Within LDA, Al3As3Ga4P4 (Imm2) is found to have an enthalpy of formation of -0.46 eV/atom. Within r2SCAN+rVV10, Cr3Mo2W6 (C2/m) (remark: doubtful: it includes the strain energy of another functional's geometry) is found to have an enthalpy of formation of 0.16 eV/atom. Within GGA-PBEsol, GeNNb3 (Cmcm) is found to have an enthalpy of formation of -0.88 eV/atom. Within PET-OMat-S (machine-learned potential), HfFe2Pd9 (P4/mmm) is found to have an enthalpy of formation of -0.36 eV/atom.